Simulation summary

## ordered Hf0.5Ti0.5Si2 in Amm2, no. 38, (010) slab, 7.2 Å film
DFT-PBEsol results
calculated energy band gap: 0.00 eV

## ThAgPO, film, in (100) orientation,, about 8 Å thick (on the ordered crystal's own axes), with Sn for the outermost Th
DFT-PBEsol results
calculated energy band gap: 0.00 eV